r2SCAN predicts that LuSc2Sn3O6 [C2/m] has a density of states N(E) averaged over approximately EF ± 0.4 eV of 0.117 states/eV per atom, a maximum zone-centre phonon frequency ω_max of the modelled cell of 583.4 cm-1 and an energy relative to the composition-weighted average of ScSnO2 and LuSnO2 in their R-3m forms of 2.918 meV atom⁻¹. HSE06 gives V2InC [P63/mmc] a theoretical bandgap of 0.00 eV. mTASK gives PNO2Br6 [C2/m, #12] (remark: doubtful) a hole effective mass mh* harmonically averaged over directions of 0.995 m₀. WC predicts that AgSn4 [Ccce] has an enthalpy of formation of 0.00 eV per atom. r2SCAN gives Ba2MgSe2I2 [I4/mmm, #139] an average volume per atom of 34.7 Å^3/atom. HSE06 gives Ti4NiAg [Cmmm, #65] (at the lattice parameters of Ti4PdAg) a lowest zone-centre optic mode frequency (negative when imaginary) of -124.6 cm-1. HSE06 predicts that BaSiSe3 [C2/m, #12] has a theoretical bandgap of 3.14 eV. r²SCAN+D3(BJ) gives CdI2-type ZrTe2 (uniaxial strain ∥ [1-100]: +1.5%) a density of states N(E) averaged over approximately EF ± 0.2 eV of 0.204 states/eV per atom, an average electron speed at the Fermi level of 3.712 10⁵ m/s, a strain energy of 1.424 meV atom⁻¹ and a uniaxial tensile stress (negative in compression) of 1.018 GPa.